Calculated properties

bare anatase TiO2(101), I atom (bonded to Hf, and to Ti of the surface; one of 3 alike) of intact adsorbed HfI4, coverage 0.86 per nm² by r2SCAN+rVV10 → bond length d(I-Hf) 2.94 Å, adsorbate–substrate bond distance d(I–Ti) 2.82 Å, vertical position with respect to the top non-H surface atom prior to adsorption 2.0 Å